Computed values

| Formula | Space group | Case | Method | Remark | Result |
|---|---|---|---|---|---|
| Mn | Fm-3m, cubic | chromium at a substitutional site, 1 in every 27 substituted | DFT (r2SCAN) | - | density of electronic states g(E) within roughly 0.4 eV on either side of the Fermi level 1.306 states/eV per atom |
| AsCuSe | Pnma, orthorhombic | neutral selenium monovacancy, supercell size: 24 atoms | hybrid DFT (HSE06) | - | density of electronic states g(E) within roughly 0.4 eV on either side of the Fermi level 0.058 states/eV per atom |
| S2Se2TaW | - | arsenic incorporated on the selenium sublattice (next to 1 Ta and 2 W) in a sheet, 1 in every 12 substituted | r2SCAN+SOC | - | density of electronic states g(E) within roughly 0.4 eV on either side of the Fermi level 0.409 states/eV per atom |
| spinel Mg2O4V | - | antimony incorporated on the magnesium sublattice, 1 in every 8 substituted | DFT (r2SCAN) | - | density of electronic states g(E) within roughly 0.4 eV on either side of the Fermi level 0.248 states/eV per atom; electron spin polarization in an energy window around EF 79.03 %; net spin magnetization integrated over the cell 5.046 Bohr magnetons; largest atomic spin magnetic moment 1.431 Bohr magnetons |
| NbNi2 | P6_3/mmc, hexagonal | neutral nickel monovacancy (site 2 of 2), supercell size: 36 atoms | rev-vdW-DF2 | - | density of electronic states g(E) within roughly 0.4 eV on either side of the Fermi level 1.385 states/eV per atom |
| W2Mo5C7 | P-6m2 | - | HSE12s | - | density of electronic states g(E) within roughly 0.4 eV on either side of the Fermi level 0.148 states/eV per atom; Hill shear modulus 301.8 GPa; VRH Young's modulus 728.2 GPa; elastic constant C11 751.9 GPa; elastic constant C12 248.3 GPa; elastic constant C13 177.4 GPa |
| CaCu4In | F-43m, cubic | neutral indium antisite on the copper site, supercell size: 24 atoms | HSE12s | - | density of electronic states g(E) within roughly 0.4 eV on either side of the Fermi level 0.262 states/eV per atom |
| Al6Co2Ni3Ru | I4mm, tetragonal | neutral nickel monovacancy (site 2 of 3), supercell size: 24 atoms | DFT (PBEsol) | - | density of electronic states g(E) within roughly 0.4 eV on either side of the Fermi level 0.535 states/eV per atom; net spin magnetization integrated over the cell 0.000 Bohr magnetons; largest atomic spin magnetic moment 0.000 Bohr magnetons |
| AlInZr2 | P4/mmm, tetragonal | - | DFT (r2SCAN) | doubtful: the average over energy may be far from the value at the Fermi level itself, and can even change the other way | density of electronic states g(E) within roughly 0.4 eV on either side of the Fermi level 0.625 states/eV per atom |
| AlCoPt2 | P4/mmm, tetragonal | lead incorporated on the aluminum sublattice, 1 in every 8 substituted | DFT (r2SCAN) | doubtful | density of electronic states g(E) within roughly 0.4 eV on either side of the Fermi level 0.414 states/eV per atom; net spin magnetization integrated over the cell 15.8 Bohr magnetons |
| PdRuSi4 | R-3m, rhombohedral | aluminum incorporated on the silicon sublattice (4-fold site), 25% Al doping | hybrid DFT (HSE06) | - | density of electronic states g(E) within roughly 0.4 eV on either side of the Fermi level 0.401 states/eV per atom |
| C6Nb5Si2Ta3 | P3m1, trigonal | tungsten incorporated on the tantalum sublattice (site 3 of 3), 16.7% W doping | hybrid DFT (HSE06) | - | density of electronic states g(E) within roughly 0.4 eV on either side of the Fermi level 0.307 states/eV per atom |